## In3Ga2P4Sb (R3m), -0.8% biaxial strain in the (0001) plane
N12 results
atomic volume: 24.3 Å³ per atom

## Al₄Si₄As₃P (Cm, #8)
r2SCAN+D3(BJ) results
formation energy: -0.35 eV/atom

## Nb₂Ru (P3̄m1, #164), at p = 4 GPa
MS0 results
density of electronic states g(E) within roughly 0.2 eV on either side of the Fermi level: 0.416 states/eV per atom

## In₂Al₅P₃As₄ (R3m, #160), -3% uniaxial deformation along [0001]
r²SCAN results
average transverse strain: 0.663 %

## Hf₂CdC (R3̄m, #166)
SCAN+rVV10 results
atomic volume: 16.9 Å³ per atom

## GeS₂O₈ (C2/m, #12)
HSE06+D3 results
remark: doubtful: it relaxed to a cell whose proportions differ from the given one's by over 8%
calculated E_gap: 5.83 eV

## FeB (P6̄m2, #187), under biaxial strain of +2.25% in the (112̄0) plane, other dimensions fixed
HSE results
remark: without LO-TO splitting
highest phonon wavenumber at q = 0 (without LO–TO splitting): 589 cm^-1

## Hf₂BSe (R3m, #160)
MACE-MPA-0 (machine-learned potential) results
compression modulus: 167 GPa

## Hf₃ZrN₂S₂ (P3m1, #156)
MACE-MPA-0 (machine-learned potential) results
lowest zone-centre optic mode frequency (negative when imaginary): 62.05 cm^-1

## Mg6NPBi2 (Fm-3m)
AM05 results
calculated direct band gap: 0.332 eV

## In2ZnSnN4 (Pm)
TASK results
remark: doubtful: the gap is so narrow that the bands may be inverted
hole conductivity effective mass (directional harmonic mean): 0.153 m_0

## CdHg2Zn2Se5 (R3m), +1.2% biaxial strain in the (0001) plane
r²SCAN results
strain energy: 2.115 meV per atom
mean biaxial stress (tension positive): 1.053 GPa

## ZrZn5 (Cmmm)
HISS results
calculated E_gap: 0.00 eV

## Sr2Au (Fm-3m), on the lattice of Sr2Ir
HSE results
density of electronic states g(E) within roughly 0.2 eV on either side of the Fermi level: 0.798 states/eV per atom
average Fermi velocity: 5.262 10⁵ m/s

## Cs₂RbAlF₆ (Fm3̄m, #225)
HSE results
calculated E_gap: 8.91 eV

## rock-salt SnTe (Fm3̄m, #225), biaxially strained by +2% in the (111) plane
LDA results
calculated E_gap: 0.00 eV
lab value: unstrained SnTe (Fm-3m): band gap = 0.3 eV (0 K)